1. InGaZnO₄ in a low-density amorphous state at 5.53 g/cm³, Zn atom (bonded to 4 O and 1 H; to 4 O without the defect; 2.06 Å from the defect) at interstitial H (charge -1; as H on metal; nearest metals Zn at 1.7 Å, Zn at 1.9 Å, Zn at 2.1 Å, Ga at 2.7 Å and Zn at 2.7 Å): r²SCAN (remark: such values missed their lab check; a learned potential made the glass; usually not the lowest form at this charge; the sign means little, as η is near 1) quadrupole coupling C_Q of ⁶⁷Zn -16.2 MHz, field-gradient asymmetry η 0.93